Calculated properties

[SevenNet-0 (machine-learned potential)] orthorhombic CaN6 (Fddd): volume = 14 Å³/atom